## V_O with added F near the a-La2O3/a-SiO2 interface, 6.1 Å into the amorphous La2O3 from interface 1
HISS results
remark: one site in one model; a nearby site is lower; a lower state of another sort isn't counted; a lower structure may be missing; not checked against measurements
binding energy with respect to atomic F (positive = exothermic binding) at EF = EV of amorphous La2O3: 6.98 eV

## V_P-F complex near the interface of coherently strained In0.5Ga0.5As on InP(001), 2.3 Å into the InP from interface 1
HSE06 results
remark: one site in one model; not checked against measurements
binding energy Eb referenced to an isolated F atom, positive for a bound state, with the defect charge unchanged at +2: 5.40 eV
binding energy Eb referenced to an isolated F atom, positive for a bound state, with the defect charge unchanged at +1: 4.35 eV
energy gain upon attaching an isolated fluorine atom with the electron chemical potential at the VBM of In0.5Ga0.5As: 4.92 eV
energy released on binding a free F atom with the Fermi level in the middle of the In0.5Ga0.5As band gap: 4.66 eV

## an O vacancy with added F near the interface of SiO2 on the polar faces of 4H-SiC (model 3), 0.8 Å into the amorphous SiO2 from interface 1, the Si face, (0001), of 4H-SiC against SiO2
HSE06 results
remark: one site in one model; its depth differs with its charge; not checked against measurements
binding energy Eb referenced to an isolated F atom, positive for a bound state, with the defect charge unchanged at +1: 6.79 eV
binding energy with respect to free atomic fluorine (positive when bound) for EF at the valence band edge of 4H-SiC: 5.70 eV

## V_N–F pair near the HfO2/GaN(0001) heterointerface, 1.5 Å into the GaN from interface 1, the Ga face, (0001), of GaN against HfO2
HISS results
remark: one site in one model; the defect moves or rebonds away from this site; includes a wider rearrangement of the stack; its depth differs with its charge; not checked against measurements
binding energy relative to an isolated F atom with the Fermi level at the conduction band minimum of GaN (positive = bound): 4.20 eV

## Si dangling bond (backed by two O and one Si) with added F near the interface of SiO2 on Si(001) (model 2), 0.9 Å into the amorphous SiO2 from interface 1
HISS results
remark: one site in one model; the defect moves or rebonds away from this site; the site was built around H, so may be tight; a lower structure may be missing; not checked against measurements
fluorine binding energy referenced to the free atom for a Fermi level at the silicon valence band edge (positive when bound): 4.59 eV
Eb vs. free F atom (EF at Si midgap, positive if bound): 5.29 eV
binding energy referenced to a single F atom in vacuum (n-type limit with EF at the Si CBM, positive for exothermic binding): 6.00 eV

## V_O with added F near the a-Al2O3/a-SiO2 interface, 2.6 Å into the amorphous Al2O3 from interface 1
r2SCAN results
remark: one site in one model; includes a wider rearrangement of the stack; not checked against measurements
binding energy Eb referenced to an isolated F atom, positive for a bound state, with the defect charge unchanged at -1: 7.42 eV
F binding energy with EF at the conduction band edge of a-Al2O3 (free-atom reference, positive = bound): 6.74 eV